Relaxed structures from a DFT study of these cases:
- an N vacancy with added 2 H near the interface of Si2N2O on Si(001)
- an N vacancy near the interface of Si2N2O on Si(001)

They can include metastable forms and reference structures, such as a clean host or a free molecule. Learned potentials proposed many of the starting structures, and made any amorphous part.

A periodic cell (H10N49O25Si161, charge +1), relaxed in r2SCAN:
245
Lattice="11.5491 0 0 0 11.5491 0 -0.0578 0.2343 28.0609" pbc="T T T"
O 7.367 7.492 0.102
N 11.324 0.233 0.176
N 3.502 3.34 0.377
Si 9.491 3.909 0.725
Si 6.541 11.483 0.679
Si 1.379 0.337 0.9
Si 5.106 3.704 0.927
Si 5.902 7.637 0.866
Si 1.364 7.777 0.913
Si 9.699 0.094 0.99
Si 10.477 7.804 0.991
Si 2.075 4.026 1.16
Si 1.894 9.81 2.046
Si 5.814 1.808 2.106
Si 9.621 5.867 2.081
Si 5.963 9.643 2.103
Si 5.589 5.713 2.184
Si 9.521 2.057 2.253
Si 9.753 9.667 2.252
Si 1.667 2.084 2.422
Si 1.92 5.987 2.37
Si 7.643 5.804 3.447
Si 3.894 9.746 3.377
Si 3.805 1.906 3.484
Si 7.62 1.977 3.594
Si 11.47 5.767 3.599
Si 7.784 9.605 3.571
Si 0.086 9.738 3.619
Si 11.351 2.031 3.747
Si 3.827 5.92 3.688
Si 3.827 3.87 4.865
Si 7.664 3.925 4.896
Si 7.676 7.69 4.912
Si 11.525 7.753 4.917
Si 3.86 7.884 4.914
Si 3.82 11.579 4.88
Si 7.691 11.566 4.91
Si 11.5 0.062 5.014
Si 11.467 3.937 5.05
Si 5.735 3.918 6.247
Si 5.746 11.585 6.248
Si 1.921 3.877 6.267
Si 9.53 3.918 6.339
Si 9.595 7.73 6.297
Si 1.916 7.766 6.268
Si 5.76 7.782 6.296
Si 1.917 11.6 6.29
Si 9.567 11.574 6.336
Si 1.91 1.974 7.643
Si 5.745 1.981 7.596
Si 1.928 5.807 7.608
Si 5.723 5.822 7.635
Si 9.564 1.973 7.664
Si 9.573 5.821 7.692
Si 1.887 9.676 7.65
Si 5.748 9.7 7.658
Si 9.562 9.652 7.684
Si 3.835 1.992 8.983
Si 7.633 1.966 9.004
Si 11.517 1.971 8.987
Si -0.001 5.775 8.979
Si 3.81 5.793 9.01
Si 7.634 5.81 9.03
Si 3.816 9.685 9.014
Si 7.639 9.686 9.049
Si 11.518 9.661 9.015
Si -0.011 7.694 10.321
Si 3.811 7.727 10.331
Si 3.824 0.095 10.356
Si -0.022 3.867 10.387
Si 3.802 3.872 10.402
Si 7.63 3.862 10.392
Si 7.622 7.739 10.368
Si 7.638 11.625 10.402
Si 11.515 11.612 10.355
Si 9.598 7.695 11.636
Si 1.899 0.129 11.709
Si 9.578 3.836 11.727
Si 1.903 7.721 11.692
Si 5.695 7.695 11.723
Si 9.594 11.604 11.714
Si 1.882 3.861 11.799
Si 5.71 3.852 11.783
Si 5.706 11.633 11.771
Si 1.896 9.71 12.944
Si 9.514 5.792 13.01
Si 5.667 9.644 13.012
Si 9.615 9.619 12.96
Si 1.902 5.826 13.106
Si 5.709 5.777 13.123
Si 9.621 1.929 13.152
Si 1.878 1.956 13.244
Si 5.718 1.974 13.234
Si 7.652 9.513 14.213
Si 11.431 5.872 14.311
Si 0.012 9.762 14.289
Si 3.729 9.656 14.367
Si 7.716 1.914 14.525
Si 7.645 5.739 14.461
Si 3.816 5.757 14.531
Si 11.489 1.983 14.647
Si 3.79 1.967 14.677
Si 11.426 7.861 15.567
Si 7.664 11.347 15.592
Si 7.557 7.712 15.726
Si 11.5 4.097 15.812
Si 3.726 7.766 15.76
Si 7.797 3.862 15.903
Si 3.857 11.435 15.905
Si 11.411 11.45 15.943
Si 3.79 3.93 16.095
Si 1.707 7.456 16.947
Si 9.517 8.17 16.888
Si 5.875 10.678 16.928
Si 5.624 8.159 17.075
Si 5.885 3.657 17.24
Si 9.356 11.099 17.182
Si 1.858 11.471 17.229
Si 1.747 4.448 17.299
Si 9.716 4.381 17.314
O 9.311 0.981 18.023
N 1.631 6.051 17.998
H 1.414 8.485 17.96
N 9.098 9.556 18.031
H 2.104 10.034 18.249
N 6.09 2.195 18.286
H 10.062 3.314 18.274
O 1.385 3.456 18.544
Si 9.767 6.55 18.458
O 5.323 7.276 18.458
N 6.309 4.697 18.624
Si 6.179 0.506 18.748
N 1.955 0.8 18.661
N 8.275 7.135 19.12
Si 5.524 5.984 19.441
Si 8.882 1.474 19.502
Si 1.735 2.268 19.55
Si 6.663 3.276 19.515
Si 8.312 8.838 19.475
Si 1.134 6.512 19.636
N 11.044 7.022 19.614
N 4.869 11.234 19.626
Si 1.705 9.504 19.704
Si 3.352 0.41 19.759
N 7.525 0.494 19.888
O 6.837 9.402 19.925
O 0.105 9.623 19.869
N 3.398 2.103 20.044
N 8.263 3.032 19.974
N 4.129 5.157 20.025
H 7.948 6.666 19.96
N 2.171 7.937 20.263
O 10.168 1.214 20.456
N 2.504 10.7 20.622
Si 4.16 3.457 20.728
Si 10.876 8.395 20.669
N 1.361 5.342 20.813
O 6.294 6.484 20.843
Si 5.548 10.028 20.768
O 5.751 3.154 20.871
N 9.272 8.821 20.917
N 0.833 2.524 21.036
Si 3.019 5.507 21.264
N 4.759 8.611 21.438
Si 7.517 0.358 21.605
Si 10.85 2.108 21.638
Si 8.438 3.291 21.697
O 10.047 3.534 21.81
Si 3.111 8.16 21.801
Si 1.367 3.948 21.852
N 3.085 3.928 21.923
N 6.05 11.157 22.001
H 7.69 4.461 22.128
Si 5.937 7.464 22.119
O 0.012 8.233 22.141
Si 2.428 10.824 22.305
N 8.747 11.002 22.332
N 8.055 1.791 22.5
N 3.068 6.626 22.525
Si 8.724 9.318 22.467
O 3.632 0.221 22.708
N 7.203 8.499 22.729
O 1.079 11.46 22.86
N 2.606 9.291 22.97
Si 5.15 0.353 23.229
N 10.758 1.455 23.248
Si 9.15 0.734 23.428
N 5.182 2.066 23.393
H 6.065 2.555 23.47
N 0.83 4.303 23.479
N 5.393 6.407 23.472
H 6.834 8.837 23.62
Si 11.126 8.091 23.716
Si 0.823 1.118 23.919
O 7.95 6.076 23.858
N 10.545 6.519 23.922
N 9.767 9.147 23.896
N 2.212 2.155 23.977
Si 3.786 6.002 24.008
Si 3.889 2.631 24.325
N 3.515 4.342 24.47
Si 11.328 5.134 24.456
Si 6.536 5.972 24.62
Si 2.215 9.375 24.637
Si 1.909 3.705 24.704
Si 9.217 5.964 24.811
N 0.902 8.23 24.821
N 5.404 11.37 24.819
H 1.803 10.714 24.937
N 8.523 11.57 24.905
N 9.882 4.375 25.021
H 5.226 10.419 25.115
O 6.56 4.468 25.222
Si 9.224 10.042 25.273
N 3.213 6.809 25.419
O 0.585 0.734 25.476
O 3.478 9.316 25.725
O 6.442 7.113 25.784
N 0.663 5.569 25.909
Si 1.517 7.012 25.886
N 4.13 2.087 25.987
Si 5.415 0.977 26.086
N 6.861 1.955 26.149
O 8.091 9.192 26.088
O 8.927 6.696 26.234
N 9.792 1.748 26.32
O 10.428 10.5 26.273
Si 8.257 0.983 26.374
N 1.637 3.266 26.358
Si 9.761 3.445 26.447
Si 10.98 0.49 26.553
Si 6.875 3.624 26.602
Si 7.711 7.713 26.605
Si 3.56 7.972 26.657
Si 2.942 2.444 27.165
Si 0.793 4.44 27.283
N 8.368 3.89 27.366
N 1.993 7.714 27.393
O 5.445 11.649 27.465
O 5.774 4.235 27.575
H 10.021 8.185 27.639
N 10.785 3.985 27.703
O 4.726 8.042 27.733
O 2.403 1.022 27.796
N 8.142 0.284 28.005

A periodic cell (H10N49O25Si161, charge +1), relaxed in r2SCAN:
245
Lattice="11.5491 0 0 0 11.5491 0 -0.0578 0.2343 28.0609" pbc="T T T"
O 7.364 7.492 0.094
N 11.324 0.245 0.167
N 3.5 3.35 0.369
Si 9.49 3.913 0.719
Si 6.538 11.492 0.669
Si 1.381 0.346 0.891
Si 5.105 3.711 0.921
Si 5.9 7.641 0.861
Si 1.37 7.783 0.913
Si 9.699 0.1 0.982
Si 10.482 7.804 0.989
Si 2.073 4.032 1.157
Si 1.897 9.817 2.042
Si 5.814 1.813 2.101
Si 9.624 5.868 2.08
Si 5.965 9.648 2.096
Si 9.521 2.06 2.249
Si 5.59 5.716 2.182
Si 9.756 9.67 2.245
Si 1.67 2.087 2.418
Si 1.924 5.99 2.37
Si 7.645 5.803 3.446
Si 3.898 9.746 3.376
Si 3.807 1.906 3.483
Si 7.621 1.976 3.591
Si 11.473 5.766 3.599
Si 7.787 9.605 3.567
Si 0.088 9.738 3.616
Si 11.354 2.03 3.743
Si 3.83 5.919 3.69
Si 3.832 3.868 4.867
Si 7.667 3.923 4.896
Si 7.679 7.689 4.912
Si 11.528 7.752 4.918
Si 3.865 7.882 4.916
Si 3.824 11.579 4.88
Si 7.695 11.564 4.908
Si 11.505 0.061 5.013
Si 11.471 3.934 5.05
Si 5.751 11.581 6.25
Si 1.925 3.872 6.269
Si 5.74 3.913 6.25
Si 9.535 3.912 6.339
Si 9.598 7.724 6.3
Si 1.921 7.761 6.271
Si 5.765 7.776 6.3
Si 1.922 11.596 6.292
Si 9.571 11.569 6.335
Si 1.917 1.969 7.648
Si 5.753 1.975 7.601
Si 1.933 5.8 7.614
Si 5.731 5.814 7.641
Si 9.572 1.966 7.665
Si 9.577 5.812 7.696
Si 9.568 9.647 7.686
Si 1.893 9.671 7.653
Si 5.755 9.694 7.661
Si 3.843 1.984 8.99
Si 7.642 1.956 9.007
Si 11.523 1.962 8.992
Si 0.003 5.763 8.985
Si 3.817 5.781 9.017
Si 7.641 5.795 9.04
Si 3.822 9.677 9.018
Si 11.523 9.654 9.018
Si 7.647 9.678 9.054
Si -0.005 7.685 10.323
Si 3.818 7.717 10.336
Si 3.83 0.085 10.363
Si 7.641 3.842 10.407
Si -0.014 3.854 10.397
Si 3.814 3.86 10.415
Si 7.631 7.728 10.372
Si 7.646 11.618 10.408
Si 11.523 11.603 10.36
Si 9.607 7.686 11.643
Si 1.906 0.116 11.718
Si 9.591 3.816 11.747
Si 1.909 7.709 11.695
Si 5.705 7.682 11.726
Si 9.603 11.598 11.721
Si 1.891 3.837 11.81
Si 5.724 3.824 11.802
Si 5.715 11.623 11.777
Si 9.531 5.783 13.018
Si 5.674 9.633 13.012
Si 9.627 9.613 12.965
Si 1.903 9.694 12.95
Si 1.918 5.81 13.104
Si 5.738 5.76 13.123
Si 9.64 1.908 13.18
Si 1.885 1.934 13.265
Si 5.704 1.944 13.266
Si 7.661 9.514 14.212
Si 11.451 5.851 14.318
Si 0.018 9.762 14.298
Si 3.74 9.643 14.369
Si 7.72 1.898 14.534
Si 3.842 5.716 14.513
Si 7.67 5.744 14.479
Si 3.774 1.897 14.729
Si 11.507 1.937 14.686
Si 11.47 7.851 15.558
Si 7.641 11.334 15.609
Si 3.779 7.729 15.717
Si 7.591 7.732 15.744
Si -0.034 4.073 15.816
Si 7.8 3.852 15.904
Si 3.757 11.357 15.98
Si 11.468 11.405 16
Si 3.792 3.903 16.09
Si 1.773 7.446 16.902
Si 9.575 8.178 16.89
Si 5.838 10.679 16.928
Si 5.642 8.168 17.072
Si 5.884 3.66 17.237
Si 9.373 11.122 17.157
Si 9.723 4.361 17.306
Si 1.76 4.451 17.297
Si 1.82 11.157 17.482
H 1.589 8.546 17.884
O 9.319 0.998 18.014
N 1.649 6.067 17.979
N 9.242 9.578 18.106
N 6.089 2.204 18.29
H 10.073 3.324 18.296
Si 9.756 6.53 18.434
O 5.328 7.29 18.457
O 1.399 3.498 18.567
N 6.312 4.709 18.617
Si 6.172 0.514 18.743
N 1.98 0.836 18.662
N 8.277 7.139 19.104
H 10.922 9.877 19.142
Si 5.523 5.995 19.433
Si 8.88 1.49 19.491
Si 1.751 2.283 19.54
Si 6.66 3.291 19.513
Si 8.317 8.829 19.487
Si 1.766 9.592 19.472
Si 1.156 6.538 19.605
N 11.041 7.005 19.6
N 4.864 11.25 19.633
Si 3.343 0.431 19.768
O 0.029 9.621 19.845
N 7.529 0.501 19.878
H 7.924 6.66 19.929
O 6.854 9.416 19.927
N 8.261 3.044 19.972
N 4.129 5.176 20.015
N 3.409 2.122 20.066
N 2.103 8.016 20.211
O 10.172 1.225 20.444
N 2.472 10.699 20.598
Si 4.162 3.477 20.733
Si 10.848 8.273 20.731
N 1.362 5.382 20.8
O 6.295 6.503 20.834
Si 5.546 10.046 20.758
O 5.757 3.187 20.875
N 9.269 8.776 20.944
N 0.833 2.553 21.028
Si 3.021 5.531 21.251
N 4.743 8.629 21.406
Si 7.52 0.365 21.595
Si 10.855 2.126 21.627
Si 8.434 3.297 21.694
O 10.043 3.547 21.803
Si 1.362 3.979 21.837
Si 3.077 8.204 21.751
N 3.08 3.96 21.919
N 6.056 11.165 21.998
H 7.688 4.466 22.132
Si 5.916 7.482 22.106
O 0.036 8.242 22.159
Si 2.413 10.83 22.276
N 8.757 11.004 22.314
N 8.056 1.794 22.491
N 3.063 6.668 22.492
Si 8.708 9.323 22.482
O 3.627 0.226 22.67
N 7.18 8.519 22.728
O 1.072 11.474 22.847
N 2.595 9.306 22.958
Si 5.137 0.366 23.211
N 10.757 1.468 23.237
Si 9.154 0.741 23.416
N 5.173 2.079 23.375
H 6.059 2.563 23.447
N 0.827 4.328 23.47
N 5.381 6.422 23.457
H 6.794 8.875 23.605
Si 11.123 8.105 23.742
O 7.942 6.09 23.844
Si 0.823 1.132 23.907
N 10.539 6.533 23.915
N 9.76 9.155 23.9
N 2.212 2.17 23.965
Si 3.771 6.029 23.984
Si 3.888 2.651 24.313
N 3.51 4.365 24.456
Si 11.325 5.15 24.455
Si 6.526 5.988 24.606
Si 2.22 9.392 24.626
Si 1.908 3.72 24.689
Si 9.207 5.972 24.801
N 0.899 8.253 24.83
N 5.385 11.387 24.805
H 1.812 10.733 24.927
N 8.518 11.579 24.893
N 9.877 4.388 25.011
H 5.202 10.438 25.104
O 6.556 4.486 25.215
Si 9.218 10.056 25.276
N 3.204 6.828 25.402
O 0.583 0.747 25.465
O 3.48 9.329 25.718
O 6.436 7.133 25.767
N 0.651 5.591 25.91
Si 1.514 7.027 25.887
N 4.129 2.108 25.975
Si 5.41 0.992 26.074
N 6.859 1.968 26.133
O 8.088 9.206 26.091
O 8.919 6.707 26.221
N 9.79 1.758 26.306
N 1.635 3.286 26.344
O 10.427 10.514 26.267
Si 8.254 0.996 26.364
Si 9.758 3.456 26.438
Si 10.981 0.505 26.544
Si 6.872 3.637 26.592
Si 7.703 7.723 26.597
Si 3.561 7.983 26.647
Si 2.939 2.461 27.153
Si 0.79 4.453 27.278
N 8.365 3.899 27.357
N 1.999 7.723 27.391
O 5.444 11.663 27.452
O 5.772 4.242 27.569
H 10.028 8.179 27.635
N 10.783 3.991 27.694
O 4.729 8.047 27.723
O 2.399 1.036 27.781
N 8.141 0.296 27.994

A periodic cell (H10N49O25Si161, charge +1), relaxed in r2SCAN:
245
Lattice="11.5491 0 0 0 11.5491 0 -0.0578 0.2343 28.0609" pbc="T T T"
O 7.368 7.531 0.112
N 11.33 0.227 0.173
N 3.508 3.323 0.387
Si 9.497 3.909 0.726
Si 6.54 11.469 0.667
Si 1.388 0.315 0.899
Si 5.11 3.688 0.94
Si 5.915 7.623 0.906
Si 1.343 7.734 0.93
Si 9.699 0.085 0.98
Si 10.465 7.795 1.002
Si 2.079 4.008 1.166
Si 1.893 9.786 2.034
Si 5.818 1.791 2.108
Si 9.617 5.857 2.088
Si 5.958 9.643 2.109
Si 9.524 2.05 2.244
Si 5.604 5.691 2.203
Si 9.751 9.666 2.252
Si 1.669 2.064 2.421
Si 1.917 5.96 2.387
Si 3.889 9.744 3.375
Si 3.807 1.899 3.484
Si 7.649 5.791 3.461
Si 7.626 1.972 3.59
Si 11.464 5.754 3.605
Si 7.783 9.609 3.572
Si 0.088 9.732 3.612
Si 11.351 2.022 3.741
Si 3.831 5.912 3.692
Si 3.828 3.862 4.867
Si 7.667 3.914 4.903
Si 7.675 7.689 4.907
Si 11.523 7.749 4.908
Si 3.857 7.882 4.906
Si 3.818 11.578 4.883
Si 7.694 11.567 4.912
Si 11.501 0.056 5.01
Si 11.462 3.924 5.051
Si 5.735 3.917 6.249
Si 5.747 11.591 6.25
Si 1.914 0.054 6.289
Si 1.917 3.876 6.263
Si 9.531 3.912 6.344
Si 9.595 7.731 6.285
Si 1.913 7.766 6.257
Si 5.756 7.783 6.283
Si 9.569 11.575 6.335
Si 1.906 1.978 7.643
Si 5.749 1.988 7.606
Si 1.924 5.811 7.598
Si 5.72 5.829 7.624
Si 1.881 9.675 7.639
Si 5.743 9.697 7.644
Si 9.565 1.971 7.668
Si 9.573 5.828 7.68
Si 9.562 9.648 7.673
Si 3.83 2.002 8.982
Si 7.64 1.979 9.015
Si 11.515 1.979 8.99
Si -0.004 5.787 8.969
Si 3.806 5.803 8.997
Si 7.633 5.828 9.011
Si 3.81 9.686 8.997
Si 7.635 9.681 9.027
Si 11.514 9.662 9.003
Si 3.812 0.094 10.336
Si -0.014 7.702 10.317
Si 3.803 7.735 10.321
Si 11.509 11.61 10.341
Si 3.798 3.891 10.394
Si 7.644 3.9 10.384
Si 11.524 3.886 10.38
Si 7.621 7.747 10.361
Si 7.63 11.611 10.378
Si 9.596 7.714 11.634
Si 1.892 0.127 11.691
Si 9.586 3.892 11.735
Si 1.899 7.737 11.69
Si 5.688 7.708 11.707
Si 5.698 11.626 11.738
Si 9.581 11.592 11.687
Si 1.874 3.885 11.791
Si 5.719 3.876 11.756
Si 1.887 9.719 12.949
Si 9.622 9.624 12.97
Si 5.648 9.65 13.001
Si 9.577 1.938 13.075
Si 5.715 5.795 13.106
Si 1.901 5.851 13.112
Si 9.557 5.852 13.059
Si 1.862 1.966 13.202
Si 5.714 1.979 13.168
Si 7.638 9.537 14.191
Si 0.015 9.8 14.316
Si 11.481 5.974 14.401
Si 3.719 9.672 14.377
Si 7.691 1.911 14.475
Si 11.419 1.97 14.531
Si 3.822 5.763 14.518
Si 7.645 5.768 14.455
Si 3.806 1.953 14.589
Si 7.641 11.363 15.58
Si 11.4 4.035 15.689
Si 7.566 7.75 15.712
Si -0.021 7.987 15.738
Si 3.755 7.763 15.764
Si 7.74 3.854 15.852
Si 3.805 11.495 15.866
Si 11.398 11.548 15.897
Si 3.781 3.881 16.011
Si 9.519 8.238 16.88
Si 5.829 10.721 16.894
Si 1.668 4.236 17.095
Si 1.831 7.462 17.126
Si 5.644 8.204 17.071
Si 5.848 3.652 17.218
Si 9.649 4.364 17.23
Si 9.355 11.145 17.153
Si 1.816 11.362 17.179
H 1.832 9.896 17.526
N 1.5 5.833 17.748
O 9.282 1.029 17.993
N 9.117 9.602 18.041
H 10.006 3.356 18.249
N 6.071 2.206 18.276
O 1.333 3.324 18.42
Si 9.659 6.527 18.355
O 5.293 7.325 18.473
N 6.281 4.712 18.593
Si 6.158 0.512 18.736
N 1.929 0.651 18.683
H 3.098 7.501 19.034
N 2.13 7.844 18.978
N 8.219 7.164 19.071
Si 0.994 6.259 19.338
Si 5.536 6.009 19.43
Si 8.858 1.503 19.476
Si 1.707 2.178 19.473
Si 6.632 3.296 19.5
N 10.958 6.86 19.537
Si 8.333 8.858 19.466
N 4.869 11.221 19.629
Si 3.321 0.349 19.756
N 7.514 0.508 19.868
H 7.916 6.697 19.922
N 3.365 2.088 19.994
N 8.229 3.054 19.973
N 4.106 5.236 19.996
O 6.872 9.422 19.968
O 0.311 9.327 20.063
Si 1.901 9.099 20.272
O 10.15 1.241 20.423
Si 4.103 3.473 20.666
N 1.378 5.42 20.734
Si 10.874 8.182 20.692
N 2.576 10.63 20.703
O 5.695 3.193 20.837
O 6.316 6.482 20.837
Si 5.564 10.046 20.786
N 9.312 8.754 20.904
N 0.816 2.558 20.967
Si 3.017 5.581 21.26
N 4.808 8.617 21.487
Si 7.534 0.353 21.583
Si 10.846 2.129 21.601
Si 8.421 3.289 21.696
O 10.031 3.547 21.796
Si 1.357 3.973 21.79
N 3.066 3.979 21.882
Si 3.171 8.294 22.035
N 6.066 11.178 22.012
Si 5.987 7.46 22.125
H 7.662 4.442 22.156
O 0.02 7.988 22.161
N 8.776 10.989 22.287
Si 8.773 9.306 22.445
Si 2.527 10.881 22.392
N 8.069 1.777 22.485
O 3.668 0.398 22.642
N 3.048 6.672 22.561
N 7.268 8.473 22.739
O 1.145 11.456 22.937
Si 5.18 0.434 23.214
N 10.777 1.452 23.203
N 2.819 9.442 23.24
Si 9.172 0.72 23.395
N 5.215 2.141 23.424
N 0.817 4.321 23.412
N 5.411 6.411 23.47
H 6.084 2.636 23.575
H 6.92 8.785 23.648
Si 11.147 8.052 23.746
Si 0.834 1.166 23.915
O 7.957 6.061 23.897
N 9.833 9.166 23.862
N 2.204 2.217 23.972
Si 3.804 6.028 24.021
N 10.523 6.517 24.008
Si 3.876 2.668 24.329
Si 11.307 5.102 24.416
N 3.504 4.382 24.473
Si 6.535 5.974 24.64
Si 1.888 3.779 24.721
N 0.922 8.216 24.843
Si 2.188 9.451 24.826
N 5.381 11.399 24.793
Si 9.207 5.932 24.872
N 8.544 11.559 24.88
N 9.88 4.343 25.023
H 5.256 10.431 25.057
O 6.545 4.47 25.242
Si 9.266 10.039 25.248
H 1.627 10.719 25.165
N 3.257 6.861 25.424
O 0.569 0.816 25.473
N 0.764 5.475 25.817
O 6.443 7.128 25.794
Si 1.55 6.971 25.866
N 4.132 2.099 25.985
O 3.402 9.379 25.957
Si 5.41 0.983 26.078
N 6.866 1.948 26.14
O 8.148 9.162 26.055
O 10.467 10.505 26.249
N 9.783 1.736 26.33
O 8.906 6.645 26.298
Si 8.256 0.965 26.36
N 1.651 3.234 26.367
Si 9.761 3.428 26.455
Si 10.988 0.501 26.551
Si 6.876 3.613 26.612
Si 7.718 7.712 26.62
Si 3.54 7.955 26.736
Si 2.948 2.425 27.171
Si 0.812 4.41 27.28
N 8.371 3.878 27.371
N 1.968 7.605 27.419
O 5.448 11.645 27.449
O 5.781 4.222 27.591
H 10.026 8.18 27.645
N 10.789 4.003 27.691
O 2.42 0.996 27.801
O 4.71 7.974 27.802
N 8.141 0.261 27.99

A periodic cell (H10N49O25Si161, net moment 1 μB), relaxed in r2SCAN:
245
Lattice="11.5491 0 0 0 11.5491 0 -0.0578 0.2343 28.0609" pbc="T T T"
O 7.371 7.49 0.098
N 11.325 0.239 0.167
N 3.504 3.35 0.364
Si 9.494 3.91 0.72
Si 6.54 11.491 0.676
Si 1.382 0.344 0.893
Si 5.108 3.708 0.924
Si 5.906 7.634 0.865
Si 1.37 7.78 0.908
Si 9.701 0.099 0.988
Si 10.483 7.807 0.988
Si 2.078 4.031 1.154
Si 1.898 9.817 2.038
Si 5.815 1.815 2.106
Si 9.626 5.869 2.076
Si 5.963 9.647 2.096
Si 5.595 5.714 2.185
Si 9.756 9.671 2.248
Si 9.523 2.063 2.251
Si 1.67 2.09 2.416
Si 1.924 5.992 2.367
Si 7.649 5.81 3.447
Si 3.897 9.754 3.372
Si 3.806 1.917 3.485
Si 7.623 1.986 3.594
Si 11.473 5.775 3.597
Si 7.786 9.613 3.568
Si 0.09 9.746 3.614
Si 11.356 2.041 3.744
Si 3.83 5.928 3.687
Si 3.829 3.881 4.87
Si 7.668 3.934 4.901
Si 7.679 7.698 4.914
Si 11.529 7.763 4.918
Si 3.864 7.894 4.913
Si 3.823 11.588 4.879
Si 7.693 11.574 4.91
Si 11.504 0.07 5.011
Si 11.47 3.946 5.051
Si 1.92 0.061 6.291
Si 1.922 3.889 6.273
Si 5.737 3.93 6.253
Si 9.536 3.929 6.345
Si 9.6 7.741 6.299
Si 1.92 7.776 6.271
Si 5.762 7.792 6.298
Si 5.748 11.596 6.25
Si 9.571 11.585 6.335
Si 1.912 1.985 7.647
Si 5.747 1.992 7.601
Si 1.93 5.821 7.616
Si 5.726 5.835 7.64
Si 9.57 1.982 7.667
Si 9.577 5.836 7.698
Si 1.891 9.688 7.652
Si 5.75 9.711 7.659
Si 9.566 9.664 7.684
Si 3.836 2.003 8.989
Si 7.638 1.979 9.006
Si 11.521 1.984 8.996
Si 0.003 5.792 8.992
Si 3.813 5.805 9.02
Si 7.635 5.826 9.035
Si 3.819 9.698 9.019
Si 11.521 9.677 9.018
Si 7.643 9.701 9.05
Si -0.005 7.716 10.333
Si 3.812 7.743 10.341
Si 3.823 0.106 10.365
Si 7.64 0.09 10.407
Si -0.016 3.88 10.398
Si 3.804 3.881 10.412
Si 7.639 3.876 10.395
Si 7.619 7.758 10.376
Si 11.522 11.624 10.365
Si 9.597 7.714 11.641
Si 1.903 0.142 11.727
Si 9.584 3.845 11.735
Si 1.909 7.745 11.71
Si 5.693 7.722 11.735
Si 9.595 11.621 11.715
Si 5.71 0.102 11.774
Si 1.886 3.868 11.814
Si 5.721 3.857 11.78
Si 9.525 5.81 13.011
Si 9.611 9.639 12.965
Si 1.899 9.73 12.975
Si 5.647 9.675 13.034
Si 1.908 5.841 13.112
Si 5.718 5.786 13.108
Si 9.64 1.938 13.161
Si 5.711 1.985 13.241
Si 1.88 1.966 13.271
Si 7.646 9.541 14.218
Si 11.44 5.894 14.326
Si -0.001 9.783 14.302
Si 3.718 9.713 14.429
Si 7.721 1.924 14.518
Si 3.832 5.774 14.523
Si 7.651 5.759 14.452
Si 3.794 1.962 14.712
Si 11.492 1.958 14.686
Si 11.442 7.886 15.583
Si 7.664 11.37 15.608
Si 7.561 7.73 15.72
Si 3.739 7.779 15.744
Si 11.502 4.096 15.799
Si 7.809 3.878 15.885
Si 11.485 11.428 15.994
Si 3.789 11.482 16.026
Si 3.794 3.951 16.083
Si 1.739 7.454 16.923
Si 9.522 8.182 16.884
Si 5.857 10.688 16.923
Si 5.626 8.179 17.062
Si 5.894 3.663 17.21
Si 9.385 11.106 17.168
Si 9.723 4.399 17.303
Si 1.749 4.478 17.262
Si 1.849 11.086 17.419
O 9.332 0.98 18.039
N 1.631 6.063 17.994
H 1.565 8.52 17.97
N 9.101 9.568 18.029
N 6.105 2.197 18.259
H 10.046 3.329 18.27
O 5.332 7.282 18.445
O 1.379 3.467 18.501
Si 9.772 6.567 18.458
N 6.323 4.697 18.608
Si 6.17 0.512 18.738
N 1.582 0.72 18.874
N 8.28 7.147 19.129
H 0.835 0.215 19.362
Si 5.528 5.983 19.41
Si 8.877 1.476 19.501
Si 6.663 3.273 19.49
Si 8.323 8.853 19.466
Si 1.752 9.492 19.496
Si 1.661 2.327 19.559
Si 1.142 6.534 19.622
N 11.053 7.046 19.609
N 4.857 11.272 19.655
Si 3.311 0.372 19.819
N 7.516 0.502 19.89
N 3.346 2.094 19.892
O 6.843 9.411 19.931
O 0.148 9.643 19.856
N 8.255 3.034 19.981
N 4.122 5.145 19.965
H 7.958 6.679 19.971
N 2.18 7.93 20.229
O 10.167 1.232 20.466
Si 4.135 3.446 20.628
N 2.521 10.621 20.623
Si 10.91 8.433 20.651
O 5.712 3.112 20.82
N 1.359 5.349 20.796
O 6.273 6.468 20.832
Si 5.544 10.027 20.761
N 9.297 8.851 20.903
N 0.801 2.561 21.051
Si 3.028 5.5 21.219
N 4.758 8.61 21.423
Si 7.508 0.357 21.603
Si 10.823 2.136 21.658
Si 8.406 3.292 21.7
O 10.012 3.552 21.837
Si 1.363 3.978 21.847
Si 3.098 8.159 21.756
N 3.083 3.898 21.857
N 6.048 11.146 22.005
H 7.632 4.449 22.123
Si 5.933 7.464 22.1
O 0.023 8.253 22.139
Si 2.418 10.782 22.293
N 8.742 11.007 22.331
N 8.042 1.791 22.505
N 3.086 6.613 22.485
Si 8.731 9.319 22.45
O 3.616 0.213 22.674
N 7.216 8.483 22.709
O 1.074 11.45 22.842
N 2.618 9.263 22.973
Si 5.131 0.341 23.217
N 10.753 1.456 23.253
Si 9.139 0.734 23.428
N 5.176 2.052 23.378
H 6.062 2.536 23.438
N 0.838 4.32 23.475
N 5.397 6.414 23.465
H 6.867 8.789 23.62
Si 11.13 8.101 23.707
Si 0.824 1.106 23.907
O 7.953 6.07 23.853
N 10.549 6.526 23.914
N 9.765 9.151 23.889
N 2.209 2.151 23.962
Si 3.786 6.005 23.979
Si 3.891 2.629 24.305
N 3.515 4.339 24.431
Si 11.333 5.146 24.456
Si 6.536 5.973 24.611
Si 2.229 9.366 24.632
Si 1.913 3.7 24.687
Si 9.221 5.967 24.803
N 0.897 8.241 24.826
N 5.378 11.369 24.813
H 1.836 10.716 24.916
N 8.514 11.569 24.904
N 9.889 4.38 25.014
H 5.213 10.418 25.115
O 6.555 4.469 25.215
Si 9.22 10.042 25.266
N 3.208 6.807 25.398
O 0.588 0.724 25.466
O 3.484 9.31 25.73
O 6.448 7.112 25.778
N 0.653 5.583 25.913
Si 1.514 7.018 25.881
N 4.13 2.097 25.973
Si 5.411 0.982 26.075
N 6.861 1.957 26.137
O 8.09 9.192 26.084
O 8.932 6.698 26.226
N 9.794 1.749 26.306
N 1.64 3.278 26.342
O 10.424 10.503 26.267
Si 8.257 0.987 26.371
Si 9.765 3.447 26.439
Si 10.981 0.491 26.544
Si 6.876 3.626 26.594
Si 7.714 7.712 26.602
Si 3.566 7.958 26.649
Si 2.944 2.456 27.153
Si 0.794 4.447 27.277
N 8.371 3.891 27.355
N 2.003 7.706 27.388
O 5.446 11.659 27.457
O 5.779 4.237 27.572
H 10.024 8.189 27.636
N 10.788 3.981 27.696
O 4.735 8.024 27.724
O 2.401 1.034 27.783
N 8.142 0.293 28.001
